According to EAM (force field), the (100) facet of TiAu$_{4}$ in I4/m (6.5 Å film) has a surface energy of 1.18 J/m².
According to HSE06, the (010) facet of Ag$_{2}$HgGeSSe$_{3}$ in Cm (8.3 Å film) has a surface energy of 0.24 J/m².
At the optPBE-vdW level, the (10-10) facet of La$_{3}$Au$_{2}$Ag$_{3}$ in P-62m (12.9 Å film) (remark: doubtful: it includes the strain energy of another functional's geometry) shows a surface energy of 1.15 J/m².
At the r2SCAN level, the (010) surface of NbPdSi in Pnma (7.5 Å film) shows a surface energy of 2.44 J/m².
At the HSE06 level, the (100) facet of NaLiTe in P4/nmm (9.0 Å film) shows a surface energy of 0.38 J/m².
According to r2SCAN+SOC, the (010) surface of Cd4HgSeTe4 in Imm2 (11.4 Å film) (remark: doubtful: it includes the strain energy of another functional's geometry) has a surface energy of 0.29 J/m².
According to PET-OMat-S (machine-learned potential), the (001) facet of BaNiSn in P2$_{1}$3 (10.3 Å film) has a surface energy of 0.61 J/m².
At the PBEsol level, the (11-20) facet of CdHg$_{2}$ZnS$_{4}$ in P3m1 (4.0 Å film) shows a surface energy of 0.24 J/m².
According to HSE06, the (10-10) surface of ScAl2 in P63/mmc (13.8 Å film) (remark: doubtful: it includes the strain energy of another functional's geometry) has a surface energy of 1.41 J/m².
According to LDA, the (100) facet of UAsS in P4/nmm (7.6 Å film) (remark: doubtful: it includes the strain energy of another functional's geometry) has a surface energy of 1.48 J/m².
At the PET-OMAD-S (machine-learned potential) level, the (100) facet of SrZn$_{2}$Al$_{5}$ in Immm (10.4 Å film) shows a surface energy of 0.73 J/m².
At the LDA level, the (11-20) facet of Fe$_{4}$Ni$_{3}$ in R3m (6.2 Å film) (remark: doubtful: it includes the strain energy of another functional's geometry) shows a surface energy of 3.23 J/m².